Compound & Case & Functional & Remark & Result \\
\hline
amorphous HfO2 film surface with an areal OH density of 6.7/nm² & HfCl4 adsorbed on a full inhibitor layer of ethanethiol (bound by EtSH + OH* → C2H5S* + H2O; 3.3 per nm²), less one molecule per cell,, 1.19 nm² cell, gas at 10 Pa & transition-state theory on ωB97M-V//r²SCAN+rVV10 & not checked against measurements; one patch of a glass that a learned potential made; with estimated vibrations & log10 of the fractional coverage of physisorbed or chemisorbed intact molecules in equilibrium with the gas at 250 °C, not counting reactions 0.0 \\
Co(C2H4)Cl* dissociation into CoCl* and C2H4* on the Al/Co-terminated CoAl(110) surface & - & harmonic transition-state theory on optB88-vdW//rev-vdW-DF2 & the same calculation in rev-vdW-DF2 missed its lab check on barriers; the program warned about an electronic state & 300 °C reverse rate constant per site at unit coverages, log10(k/s⁻¹) 5.7 \\